Computed values

formula & symmetry & case & functional & remark & result \\
\hline
low-cristobalite SiO₂(101) (single-silanol coverage: 4.9 nm⁻²) & - & band of the antisymmetric C-H stretch of CH3 bonded to O (4 modes per cell) at the reacting site after the step O-Hf(OMe)3* + H2O → O-Hf(OH)(OMe)2* + MeOH (earlier: Hf(OMe)4 monomer binds at O-H and loses OMe as MeOH), in-plane cell area of 1.6 nm² & r²SCAN+rVV10 & the product may have lower forms & mean length of the stretching bonds 1.095 Å; Cartesian force constant between the bond's two atoms (along the bond) 29.1 eV/Å² \\
β-Ga2O3 & C2/m & Al on Ga's site next to Sn on Ga's site, charge +1, on the Ga site with 6 O at 1.94 to 2.07 Å, atom: Sn with 6 O at 2.01 to 2.11 Å, part of the defect & r²SCAN ΔSCF & such values missed their lab check, which had only other elements & core-level Sn 3d binding-energy shift (relative to Sn on Ga's site at charge +1) 0.03 eV; initial-state part of the Sn 3d shift (relative to Sn on Ga's site at charge +1) 0.02 eV; final-state (screening) part of the Sn 3d shift (relative to Sn on Ga's site at charge +1) 0.01 eV \\